Within B3LYP-D4/C-PCM, the intermediate in the aqueous cleavage of the Si-Si bond of SiH(OH)-SiH2 in the ring SiH(OH)(SiH2)3 (a cluster model of amorphous silicon) by water (3 further explicit waters, in pure water, direct path with no adduct; at this point: with the bond broken and a new group on the center) is found to have a Si-Si distance (bond to the leaving group) of 4.178 Å.
Within r2SCAN+rVV10, a free-standing (110) slab of monoclinic (P21/c) Hf₀.₅Zr₀.₅O₂ with 8 cation layers (layered Hf/Zr ordering, 3 adsorbed H₂O per face, 38 Å² surface cell) (remark: not checked against measurements; sensitive to the arrangement of H) is found to have a mean bond length of O bound to 3 cations (at the face with the lower vacuum level) of 2.09 Å, a mean Bader charge of O bound to 3 cations (at the face with the lower vacuum level) of -1.30 e, a mean bond length of OH bound to 1 cation (at the face with the lower vacuum level) of 2.11 Å, a mean Bader charge of OH bound to 1 cation (at the face with the lower vacuum level) of -0.70 e, a mean bond length of OH bound to 2 cations (at the face with the lower vacuum level) of 2.17 Å and a mean Bader charge of OH bound to 2 cations (at the face with the lower vacuum level) of -0.69 e.
Within r2SCAN ΔSCF on r2SCAN+rVV10 geometries, an N atom (in C3H10N, which has no bond to the surface; bonded to 2 H and 2 C; donating 2 H bonds to O) of reacted HNEtMe (turned into C3H10N (with H from the slab, with no bond to the surface)) on amorphous SiO2 with 4.1 OH per nm² (coverage 0.69 per nm²) (remark: its lab check passed, but had no case like this; one small patch, and a learned potential made the glass; the surface is metastable, as it has a lower form; other products may be lower) is found to have a core-level N 1s binding energy (from the vacuum level of the adsorbate-free surface, calibrated to one measured line) of 406.78 eV.
SiHMe3 adsorbed on a free monolayer of MoS2 (molecular adsorption, coverage 0.72 nm⁻²) was studied in r2SCAN+rVV10, where its net Bader charge on the adsorbate equals 0.00 e and its vacuum level shift on adsorption equals 0.12 eV.
Within transition-state theory on rev-vdW-DF2//r2SCAN+rVV10, the etch step *Ga + *AsH + HF(g) + HF(g) → *Ga-F + *AsH-H + HF(g) (HF splitting its H-F bond over Ga and AsH, with a second HF as the proton's relay) on GaAs(110), with one OH on each top Ga and one H on each top As (1.35 nm² supercell) (remark: not checked against measurements; the products lie above the transition state; the surface is metastable, as it has a lower form) is found to have a log10 of the rate constant of crossing the barrier in s⁻¹ (from the adsorbed state, 25 °C) of -24.8, a log10 of the rate constant of crossing the barrier in s⁻¹ (from the adsorbed state, 250 °C) of -8.5 and a log10 of the rate constant of crossing the barrier in s⁻¹ (from the adsorbed state, 600 °C) of 0.2.
Within r2SCAN + harmonic transition-state theory, a near-interface Si dangling bond with two C and one N back-bonds at nitrided SiO<sub>2</sub> on 4H-SiC(11-20) (0.6 Å into the 4H-SiC from interface 1, total charge 0, reaction: Si-F + H2O → Si-OH + HF) (remark: one path at one site in one model; an end point may not be fully relaxed; only H's modes are counted, with one too many at the saddle; no tunnelling; not checked against measurements) is found to have a kinetic isotope effect on the reverse rate, hydrogen over deuterium (at 125 °C) of 1.9 and a kinetic isotope effect on the reverse rate, hydrogen over deuterium (at 400 °C) of 1.4.
Interstitial F in MgO [Fm-3m] (charge -1, no free-carrier scattering, 1e20 defects/cm³, 300 K, relaxation-time approximation) was studied in r2SCAN + T-matrix and Boltzmann transport (remark: this method missed its lab check on dopants that give free carriers; the defect's scattering is probably a little low; may not be converged in the phonon mesh), where its phonon frequency (below which 50% of the heat is carried) equals 6.8 THz and its phonon mean free path (below which 50% of the heat is carried) equals 24 nm.
Substitutional Br in cubic diamond (C) (defects of charge +1, ignoring scattering from mobile carriers) was studied in PBEsol (partly with r2SCAN force constants) + T-matrix and Boltzmann transport (remark: the same calculation in r2SCAN missed its lab check on dopants that give free carriers; from a small supercell, whose images affect the defect strongly; the force constants are rough), where its lattice thermal conductivity at 300 K (1e17 defects/cm³) equals 2280 W/(m K), its lattice thermal conductivity at 300 K (1e18 defects/cm³) equals 2090 W/(m K), its lattice thermal conductivity at 300 K (1e19 defects/cm³) equals 1350 W/(m K) and its lattice thermal conductivity at 300 K (1e20 defects/cm³) equals 435 W/(m K).
anatase-type TiO₂ with Sn occupying 3 of the Ti sites in 8 formula units (stress-free P2 structure, one SQS configuration, indexed on the ideal anatase cell with a ≤ b, 0 K single-domain value at constant strain) was studied in LDA (remark: the same calculation in r2SCAN+rVV10 missed its lab check), where its lowest principal static permittivity equals 16.8, its middle principal static permittivity equals 32.8 and its highest principal static permittivity equals 39.1.
Within detailed balance with unit sticking on r2SCAN+rVV10//rev-vdW-DF2, CH3NCH2 adsorbed on N-terminated ε-TaN(10-11) (remark: the same calculation in rev-vdW-DF2 missed its lab check on binding energies) is found to have a log10 of the desorption rate constant in s⁻¹ (200 °C) of -19.5, a log10 of the desorption rate constant in s⁻¹ (300 °C) of -13.0 and a log10 of the desorption rate constant in s⁻¹ (400 °C) of -8.4.
Within r2SCAN+rVV10, tetragonal Hf₀.₅Zr₀.₅O₂ in P42/nmc with non-compensating O vacancies at 3.12% of the O sites (cell and ions relaxed to zero stress, single Hf₁₆Zr₁₆O₆₂ SQS cell) (remark: not checked against measurements) is found to have a shortest edge of the pseudocubic cell of 5.059 Å, a middle edge of the pseudocubic cell of 5.059 Å and a longest edge of the pseudocubic cell of 5.178 Å.
splitting of Al(CH₃)₂* into co-products Al(CH₃)* and CH₃* on the (111) face of molybdenum was studied in r2SCAN+rVV10//rev-vdW-DF2 (remark: this method puts whole depositions too far uphill), where its reaction energy (each species adsorbed separately) equals -0.08 eV.
F⁻-induced Si–N bond scission in Si(NH₂)₂F-NHSiH₃ (a cluster representing silicon nitride) in water (4 additional explicit H₂O, etchant at 1 mol L⁻¹, associative reaction path) was studied in PBE0-D3(BJ)/SMD//B3LYP-D4 (remark: this method missed its lab check; in ωB97M-V/SMD it lies below a neighboring minimum, so is no barrier from that side), where its Gibbs energy of the fourth transition state relative to the separated reactants (H transfer, 25 °C) equals 38.5 kJ/mol.
Al diffusion via vacancies in Zr [P6₃/mmc] (on the Zr sublattice, in a pair with one Zr vacancy) was studied in optB86b-vdW on r2SCAN geometries (remark: the same calculation in r2SCAN missed its lab check on differences between solutes), where its activation energy of diffusion with equilibrium vacancies equals 3.19 eV and its activation energy of diffusion at a fixed vacancy concentration equals 1.03 eV.
Within optB88-vdW//rev-vdW-DF2, CH₃C(CH)CH₃(ads) → CH₃C(C)CH₃(ads) + H(ads) on the Ni(111) surface (remark: not checked against measurements) is found to have a reaction energy (each species adsorbed separately) of -0.42 eV.
Within ωB97M-V//r2SCAN+rVV10, the reaction O-BCl2* + H2O → O-BCl(OH)* + HCl (co-reactant's ligand exchange; following O-H* + BCl3 → O-BCl2* + HCl; the grafted B is bonded to one O and one OH of the surface) on amorphous InGaZnO4 with 6.9 OH per nm² (1.16 nm² cell) (remark: r2SCAN+rVV10 missed its lab check on barriers; one patch of a glass that a learned potential made; the barrier may be largely the molecule's release from another site; the saddle covers only part of the step; the saddle may be that of another motion) is found to have an activation barrier (from the adsorbed state) of 0.49 eV, a transition-state energy (relative to the separated reactants) of -0.53 eV and an overall barrier (largest rise from any state to a later one, desorption included) of 1.02 eV.
The reaction O-H* + WCl5 → O-WCl4* + HCl at a full inhibitor layer of acetylacetone (enol) (bound by Hacac + OH* → C5H7O2* + H2O; 3.6 per nm²), less one molecule per cell, on a-Al₂O₃ slab with 7.2 surface OH per nm² (at a gas pressure of 10 Pa, in a 1.11 nm² simulation cell) was studied in transition-state theory on rev-vdW-DF2//r2SCAN+rVV10 (remark: not checked against measurements; from a constrained structure, not a true saddle; one patch of a glass that a learned potential made; the slab has a lower form; the top may be a constrained point on the way into the layer; with estimated vibrations), where its Arrhenius activation energy of the reaction from the adsorbed state (400 °C) equals 0.63 eV, its log10 of the rate constant of the reaction from the adsorbed state in s⁻¹ (400 °C) equals 8.5 and its log10 of the reaction probability per collision (400 °C) equals -3.8.
Within rev-vdW-DF2//r2SCAN+rVV10, an inhibitor layer of phenol (bound by phenol → C6H5O* + ½ H2) on bare W(110) slab (surface cell area 1.48 nm²) (remark: r2SCAN+rVV10 missed its lab check on layers' densities and losses) is found to have a saturation coverage (until sites run out or further molecules gain over 2.0 eV less than the first) of 2.7 molecules per nm².
a-In-Ga-Zn-O (In:Ga:Zn = 2:1:2) containing an O_i defect (site with a peroxide configuration at q = 0, one O bonded to two Zn (1.94, 1.95 Å), the other to Ga (1.90 Å) and Zn (2.10 Å)) was studied in DD-PBE0 (remark: a learned potential made the glass; not checked against measurements, and a related check on crystals missed; one site in one model), where its transition level below conduction band (0/-2) equals 1.02 eV and its transition level above valence band (0/-2) equals 2.08 eV.
Within r2SCAN+rVV10, the reaction Si-O + NH3 → Si-NH2 + H-O of one molecule with one Si-O bond in Si₄O₅N₂ with an amorphous structure (representative site, bond length 1.62 Å, first shell of attacked Si: 3 O + 1 N, first shell of leaving O: 2 Si at 124° to the bond, product-state value) (remark: a learned potential made the glass; other bonds change too; the attacked bond doesn't fully break) is found to have a Bader charge of the attacked Si of 3.21 e, a Bader charge of the leaving O of -1.46 e, a Bader charge of the molecule's N of -1.64 e and a Bader charge of the transferred H of 0.64 e.
Within RPBE + Boltzmann transport, half-Heusler NiZnSb (remark: the same calculation in r2SCAN missed its lab check) is found to have an electron mean free path at 295 K, as ρλ over the phonon-limited resistivity of 10.2 nm and a current-weighted electron mean free path at 295 K of 10.9 nm.
A Ga atom (bonded to 4 O at 1.83 to 1.86 Å) in amorphous phase of In-Ga-Zn-O with 2:3:1 cation stoichiometry (pristine structure from quench run 2) was studied in HSE06 on r2SCAN geometries (remark: such values missed their lab check; a learned potential made the glass; the sign means little, as η is near 1), where its quadrupole coupling C_Q of ⁷¹Ga equals 10.6 MHz.
Within optB88-vdW//r2SCAN+rVV10, the reaction MoOCl3* + H2 → MoHOCl2* + HCl on a-HfO₂ (6.7 OH/nm²) after dissociative adsorption of MoOCl₄ into MoOCl₃* and Cl* (surface cell area 1.19 nm²) (remark: not checked against measurements; a lower path may exist; one patch of a glass that a learned potential made; the precursor's own reaction is doubtful; the reference surface relaxed to a lower form) is found to have an activation barrier (from the adsorbed state) of 1.25 eV and a transition-state energy (relative to the separated reactants) of 1.21 eV.
Within r2SCAN, an O atom (neighbours Ga at 1.82 Å (which has 4 O), Ga at 1.92 Å (5 O), Ga at 1.93 Å (6 O); 2.81 Å from the defect) at an O vacancy (charge +1; the missing O was bonded to 3 Ga; nearest metals Ga at 1.9 Å, Ga at 2.0 Å, Ga at 2.2 Å, Ga at 3.1 Å and Ga at 3.3 Å) in glassy Ga₂O₃ (remark: not checked against measurements; a learned potential made the glass; this form is never the stable one in HSE06) is found to have an isotropic ¹⁷O hyperfine coupling of -43.5 MHz, a principal ¹⁷O hyperfine value (smallest in size) of -34.3 MHz, a principal ¹⁷O hyperfine value (middle in size) of -34.9 MHz and a principal ¹⁷O hyperfine value (largest in size) of -61.4 MHz.